{"compound": "GaN(10-10) passivated with a single OH on every outermost Ga and a single H on every outermost N", "system": "etch step *Ga + *OH + HCl(g) → *Ga-Cl + H2O(g) (HCl turning OH into H2O), simulation box with 0.99 nm² in-plane area", "method": "r²SCAN+rVV10", "remark": "the saddle covers only a later part of the step; charges from the smooth valence density", "q_Bader(reacting Ga) at the TS [e]": 1.66, "q_Bader(reacting O) at the TS [e]": -1.34, "q_Bader(reacting Cl) at the TS [e]": -0.67, "q_Bader(reacting H) at the TS [e]": 0.64}